DFT results

When NiCu4Al2 (space group Cm) is calculated with SevenNet-0 (machine-learned potential), the shear modulus (Hill average) is 32.64 GPa, the Young's modulus (Hill average) is 90.34 GPa, the Poisson's ratio (Hill average) is 0.384, the longitudinal speed of sound in a polycrystal is 4.948 km/s, the transverse speed of sound in a polycrystal is 2.148 km/s and the elastic Debye temperature is 312.9 K.